Calculated properties

Formula, Symmetry, Case, experiment, Functional, Remark, Result
cubic Y4SbTe3, "Pm-3m, cubic", start: r²SCAN, -, G₀W₀@r2SCAN, -, "hot-electron lifetime at 2 eV (G0W0) 3.4 fs; electron inelastic mean free path λ at 2 eV in the G0W0 approximation 1.2 nm; hot-hole lifetime at 2 eV (G0W0) 10.8 fs; hole λ_inel (2 eV, G₀W₀) 4.4 nm; electron inelastic mean free path λ at 5 eV in the G0W0 approximation 0.7 nm"
NiAs-type MgSe, "P63/mmc, hexagonal", -, -, DD-r2SCANH with spin-orbit coupling, -, "smallest vertical gap relative to the band gap E_g, both from DD-r2SCANH 0.14 eV"
Li4SiSb3, Im-3m, -, -, r²SCAN, -, volume per atom 20 Å^3/atom
orthorhombic K2B2OS4, "Pbcn, orthorhombic", -, -, HSE, -, formation energy from the elements -1.2 eV/atom
orthorhombic zinc platinum oxide (ZnPt3O7), "Pmn21, orthorhombic", -, -, r2SCAN+U, -, compression modulus 174 GPa
KCu3Se2, P-3m1, -, -, r2SCAN+rVV10, -, total magnetic moment per atom 0.0 μB/atom
rhombohedral Dy-Mg-Ni compound DyMg3Ni8, "R3m, rhombohedral", -, -, r²SCAN, -, rigidity modulus 63 GPa; Young's modulus E 164 GPa
Sc2Te, Pnma, -, -, "r2SCAN, harmonic", -, "highest lattice vibrational frequency from the r2SCAN meta-GGA 246 cm^-1; softest cell-doubling zone-boundary phonon in r2SCAN (imaginary frequencies given as negative) 22 cm^-1; upper-to-lower edge frequency ratio of the lowest phonon band gap (r2SCAN, 1 if no gap) 1; square root of the one-axis MSD of tellurium atoms at 0 K calculated with the r²SCAN functional 0.0365 Å; centroid of the Te-projected phonon DOS calculated with r2SCAN 117 cm^-1; ⟨F⟩_Te (r²SCAN) 120 N/m"
monoclinic hafnium zirconium sulfide (HfZrS6), "Pm, monoclinic", -, -, "MPB, on r2SCAN+rVV10 with the gap of HSE06", -, shortest wavelength with anomalous dispersion in a waveguide 723 nm
(21-31) rhombohedral RbHg3Cd3GeAs3S12 surface, "R3, rhombohedral", -, -, r²SCAN, -, specific surface energy 0.4 J/m2
hexagonal potassium niobium telluride (KNbTe2), "P63/mmc, hexagonal", (10-12) face, -, r²SCAN, -, specific surface energy 0.4 J/m2
(011) orthorhombic CuPS surface, "Pnma, orthorhombic", -, -, r²SCAN, -, specific surface energy 0.5 J/m2
chalcopyrite CdSiAs2, "I-42d, tetragonal", -, "band gap = 1.55 eV (chalcopyrite, at Γ)", r2SCAN+rVV10, -, theoretical E_g^dir 1.15 eV
orthorhombic lutetium magnesium hafnium nitride (LuMgHf2N4), "Imma, orthorhombic", -, -, GGA-PBEsol, -, calculated density 10.94 g/cm3; decomposition energy ΔE_d (compound minus competing phases) 15 meV per atom; D(E_F) 0.14 per eV per atom
Ag3Cd3Ga11Te20, R3, temperature: 300, -, r2SCAN+rVV10, -, "lattice thermal conductivity along the c axis at room temperature (BTE, r2SCAN) 0.24 W m⁻¹ K⁻¹"
Sr4IrO6, R-3c, (12-32) surface, -, r²SCAN, -, specific surface energy 1.1 J/m2
rhombohedral lanthanum cerium nitride (La9Ce3N13), "R3, rhombohedral", -, -, r²SCAN, -, formation energy from the elements -1.5 eV/atom
monoclinic Gd2Mo3O12, -, -, -, r²SCAN, the magnetic order is undecided, maximum on-site magnetic moment 6.88 μB; magnetisation μ_0M 0.70 T; E(lowest non-FM order) − E(FM) 0.0 meV per magnetic atom
PbICl, Pnma, -, -, rev-vdW-DF2, -, total magnetic moment per atom 0.0 μB/atom
monoclinic yttrium bismuth oxide (YBiO4), "P2/c, monoclinic", -, -, DD-r2SCANH with spin-orbit coupling, -, theoretical E_gap 2.7 eV
orthorhombic Ga2GeO5, "Imm2, orthorhombic", temperature: 300, -, Boltzmann equation in the hybrid HSE06, -, HSE06-BTE ⟨κ_l⟩ at room temperature 18.38 W m⁻¹ K⁻¹; smallest principal value of the lattice thermal conductivity tensor at room temperature (HSE06) 11.8 W m⁻¹ K⁻¹; ratio of maximum to minimum directional lattice thermal conductivity at room temperature from the Boltzmann transport equation with HSE06 2.62; average fractional linewidth Γ/ω at room temperature from the HSE06 phonon BTE 1.51 %; relative weight of the Wigner coherence term in κ_lat at room temperature (BTE with the HSE06 hybrid functional) 1.64 %
tetragonal Mn-Fe-Rh compound Mn2Fe3Rh3, "P-4m2, tetragonal", -, -, r²SCAN, -, calculated density 9.05 g/cm3; decomposition energy ΔE_d (compound minus competing phases) 75 meV per atom; cohesive energy 4.82 eV/atom; D(E_F) 0.66 per eV per atom
orthorhombic Sr6Ge3N4, "Ccce, orthorhombic", -, -, GGA-PBEsol, -, calculated density 4.40 g/cm3; decomposition energy ΔE_d (compound minus competing phases) 110 meV per atom; D(E_F) 0.31 per eV per atom
YZrRh, Pnma, spin-orbit: if heavy, -, "phonons alone in r2SCAN, at 300 K", -, "intrinsic (phonon-limited) resistivity ρ_e-ph at room temperature (r²SCAN plus SOC correction, if any) 87.25 μΩ cm; conduction-electron mean free path at room temperature calculated with r2SCAN plus any correction for spin-orbit interaction 2.6 nm"